Computed values

Compound; Symmetry; Case; Functional; Work function [eV]
URh6Sn(1 1 2); P4/mmm; -; DFT-r2SCAN; 4.22
Er3CoI3; P21/m; (10-2) surface, no spin; r2SCAN+rVV10; 3.62